rhombohedral GeN<sub>4</sub>Si<sub>2</sub> (R3m), S substitutional on N (site 4 of 4), 1 in 16 by PBE+D3 (remark: doubtful: it includes the strain energy of another functional's geometry) -> energy of substitution 3.78 eV
GaAl3PAs3 (R3m), Zn substituting for Ga, 1 in 4 by SevenNet-l3i5 (machine-learned potential) -> energy of substitution 0.24 eV